When CuMg2Nb2O8 (C2/c) is calculated with DFT-r2SCAN, the effective density of states for holes at T = 300 K is 5e+20 cm⁻³, the energy offset ΔE to the next same-spin valence band is 0.09 eV and the separation of the valence-band edges of the two spin channels is 0.46 eV. When Tl$_{3}$Dy$_{3}$PaS$_{8}$ (R$\bar{3}$m, no. 166) is calculated with r²SCAN+rVV10, the effective density of states for holes at T = 300 K is 6.2e+20 cm⁻³, the energy offset ΔE to the next same-spin valence band is 1.25 eV and the separation of the valence-band edges of the two spin channels is 1.24 eV. When GdLu7O12 (I212121) is calculated with DFT-r2SCAN, the effective density of states for holes at T = 300 K is 1.8e+20 cm⁻³, the energy offset ΔE to the next same-spin valence band is 0.00 eV and the separation of the valence-band edges of the two spin channels is 0.06 eV. We ran r²SCAN+U on V$_{3}$O$_{4}$F$_{2}$ (Pc, no. 7) and found that its effective density of states for holes at T = 300 K is 5.5e+20 cm⁻³, its energy offset ΔE to the next same-spin valence band is 0.00 eV and its separation of the valence-band edges of the two spin channels is 2.17 eV. When CrH$_{2}$P$_{3}$O$_{10}$ (P2$_{1}$/c, no. 14) is calculated with r²SCAN+U, the effective density of states for holes at T = 300 K is 6.3e+20 cm⁻³, the energy offset ΔE to the next same-spin valence band is 0.00 eV and the separation of the valence-band edges of the two spin channels is 1.06 eV. When Mg$_{2}$V$_{3}$O$_{8}$ (P6$_{3}$mc, no. 186) is calculated with r²SCAN+U, the effective density of states for holes at T = 300 K is 1.4e+21 cm⁻³, the energy offset ΔE to the next same-spin valence band is 0.00 eV and the separation of the valence-band edges of the two spin channels is 1.66 eV. When Cr$_{3}$Ti(PO$_{4}$)$_{6}$ (P1, no. 1) is calculated with r²SCAN+U, the effective density of states for holes at T = 300 K is 6.7e+20 cm⁻³, the energy offset ΔE to the next same-spin valence band is 0.00 eV and the separation of the valence-band edges of the two spin channels is 0.33 eV. When Ca$_{2}$CuF$_{6}$ (P4$_{2}$/mnm, no. 136) is calculated with DFT-r2SCAN, the effective density of states for holes at T = 300 K is 3.2e+21 cm⁻³, the energy offset ΔE to the next same-spin valence band is 0.00 eV and the separation of the valence-band edges of the two spin channels is 0.72 eV. When KNpV$_{2}$O$_{8}$ (C2/m, no. 12) is calculated with DFT-r2SCAN, the effective density of states for holes at T = 300 K is 1.1e+21 cm⁻³, the energy offset ΔE to the next same-spin valence band is 0.39 eV and the separation of the valence-band edges of the two spin channels is 1.48 eV. When Cu$_{3}$Mn$_{2}$F$_{12}$·12H$_{2}$O (P$\bar{1}$, no. 2) is calculated with r²SCAN+U, the effective density of states for holes at T = 300 K is 2.6e+20 cm⁻³, the energy offset ΔE to the next same-spin valence band is 0.00 eV and the separation of the valence-band edges of the two spin channels is 0.78 eV. We ran r²SCAN+U on V12O29 (P-1) and found that its effective density of states for holes at T = 300 K is 1.2e+20 cm⁻³, its energy offset ΔE to the next same-spin valence band is 0.06 eV and its separation of the valence-band edges of the two spin channels is 1.68 eV. When Li$_{4}$Pu$_{3}$SbS$_{8}$ (R$\bar{3}$m, no. 166) is calculated with DFT-r2SCAN, the effective density of states for holes at T = 300 K is 1.3e+21 cm⁻³, the energy offset ΔE to the next same-spin valence band is 0.00 eV and the separation of the valence-band edges of the two spin channels is 0.65 eV. We ran r²SCAN+U on Ca$_{2}$MnIrO$_{6}$ (P2$_{1}$/m, no. 11) and found that its effective density of states for holes at T = 300 K is 1e+20 cm⁻³, its energy offset ΔE to the next same-spin valence band is 0.00 eV and its separation of the valence-band edges of the two spin channels is 0.31 eV. When Ca$_{2}$CmSbO$_{6}$ (Pc, no. 7) is calculated with DFT-r2SCAN, the effective density of states for holes at T = 300 K is 3.5e+20 cm⁻³, the energy offset ΔE to the next same-spin valence band is 0.00 eV and the separation of the valence-band edges of the two spin channels is 0.63 eV. When CaCu3Cr2Sb2O12 (Pn-3) is calculated with r²SCAN+U, the effective density of states for holes at T = 300 K is 1.2e+20 cm⁻³, the energy offset ΔE to the next same-spin valence band is 0.00 eV and the separation of the valence-band edges of the two spin channels is 0.19 eV. We ran r²SCAN+U on CaMn(PO$_{4}$)$_{2}$ (P$\bar{3}$, no. 147) and found that its effective density of states for holes at T = 300 K is 1.4e+20 cm⁻³, its energy offset ΔE to the next same-spin valence band is 0.29 eV and its separation of the valence-band edges of the two spin channels is 0.05 eV. We ran r²SCAN+U on Co6OF11 (Cm) and found that its effective density of states for holes at T = 300 K is 1.3e+21 cm⁻³, its energy offset ΔE to the next same-spin valence band is 0.04 eV and its separation of the valence-band edges of the two spin channels is 0.07 eV. We ran DFT-r2SCAN on Ba$_{6}$AmO$_{8}$ (Fm$\bar{3}$m, no. 225) and found that its effective density of states for holes at T = 300 K is 7.7e+19 cm⁻³, its energy offset ΔE to the next same-spin valence band is 0.33 eV and its separation of the valence-band edges of the two spin channels is 1.31 eV. When MgMn$_{2}$(PO$_{4}$)$_{2}$F$_{2}$ (P1, no. 1) is calculated with r²SCAN+U, the effective density of states for holes at T = 300 K is 3.8e+20 cm⁻³, the energy offset ΔE to the next same-spin valence band is 0.41 eV and the separation of the valence-band edges of the two spin channels is 0.68 eV. When CsMnP$_{6}$O$_{18}$ (P$\bar{1}$, no. 2) is calculated with r²SCAN+U, the effective density of states for holes at T = 300 K is 8e+20 cm⁻³, the energy offset ΔE to the next same-spin valence band is 0.00 eV and the separation of the valence-band edges of the two spin channels is 0.17 eV. We ran r²SCAN+U on GdNiB5O10 (P21/c) and found that its effective density of states for holes at T = 300 K is 6e+20 cm⁻³, its energy offset ΔE to the next same-spin valence band is 0.00 eV and its separation of the valence-band edges of the two spin channels is 0.17 eV. When CrHP$_{2}$O$_{7}$·7H$_{2}$O (P$\bar{1}$, no. 2) is calculated with r²SCAN+U+rVV10, the effective density of states for holes at T = 300 K is 1.1e+21 cm⁻³, the energy offset ΔE to the next same-spin valence band is 0.00 eV and the separation of the valence-band edges of the two spin channels is 0.65 eV. We ran DFT-r2SCAN on Gd$_{2}$VO$_{4}$(PO$_{4}$) (I$\bar{4}$m2, no. 119) and found that its effective density of states for holes at T = 300 K is 2.8e+20 cm⁻³, its energy offset ΔE to the next same-spin valence band is 0.06 eV and its separation of the valence-band edges of the two spin channels is 0.02 eV. When GdTa6Cl18 (R-3) is calculated with r²SCAN+rVV10, the effective density of states for holes at T = 300 K is 2e+20 cm⁻³, the energy offset ΔE to the next same-spin valence band is 1.19 eV and the separation of the valence-band edges of the two spin channels is 1.21 eV. When VO(S$_{2}$O$_{7}$)(SO$_{4}$) (P$\bar{1}$, no. 2) is calculated with r²SCAN+rVV10, the effective density of states for holes at T = 300 K is 4.4e+20 cm⁻³, the energy offset ΔE to the next same-spin valence band is 0.14 eV and the separation of the valence-band edges of the two spin channels is 0.29 eV. We ran r²SCAN+rVV10 on Na$_{2}$BaPuCl$_{8}$ (P2/m, no. 10) and found that its effective density of states for holes at T = 300 K is 1.6e+20 cm⁻³, its energy offset ΔE to the next same-spin valence band is 0.10 eV and its separation of the valence-band edges of the two spin channels is 0.01 eV. When Eu$_{2}$H$_{3}$Cl (P$\bar{3}$m1, no. 164) is calculated with DFT-r2SCAN, the effective density of states for holes at T = 300 K is 1.9e+18 cm⁻³, the energy offset ΔE to the next same-spin valence band is 0.66 eV and the separation of the valence-band edges of the two spin channels is 2.14 eV. We ran DFT-r2SCAN on Rb$_{2}$Pd$_{4}$U$_{6}$S$_{17}$ (P4/mnc, no. 128) and found that its effective density of states for holes at T = 300 K is 4.7e+19 cm⁻³, its energy offset ΔE to the next same-spin valence band is 0.00 eV and its separation of the valence-band edges of the two spin channels is 0.87 eV. We ran DFT-r2SCAN on La$_{6}$OsO$_{12}$ (R$\bar{3}$, no. 148) and found that its effective density of states for holes at T = 300 K is 3.3e+20 cm⁻³, its energy offset ΔE to the next same-spin valence band is 0.00 eV and its separation of the valence-band edges of the two spin channels is 1.16 eV. When LiV(HPO$_{4}$)(PO$_{4}$) (P2$_{1}$, no. 4) is calculated with r²SCAN+U, the effective density of states for holes at T = 300 K is 3.3e+20 cm⁻³, the energy offset ΔE to the next same-spin valence band is 0.00 eV and the separation of the valence-band edges of the two spin channels is 0.94 eV. We ran DFT-r2SCAN on Gd$_{6}$MgSi$_{2}$S$_{14}$ (P3, no. 143) and found that its effective density of states for holes at T = 300 K is 6.2e+19 cm⁻³, its energy offset ΔE to the next same-spin valence band is 0.01 eV and its separation of the valence-band edges of the two spin channels is 0.00 eV. We ran r²SCAN+rVV10 on PuHCl$_{3}$ (P$\bar{1}$, no. 2) and found that its effective density of states for holes at T = 300 K is 6.8e+20 cm⁻³, its energy offset ΔE to the next same-spin valence band is 0.00 eV and its separation of the valence-band edges of the two spin channels is 2.18 eV.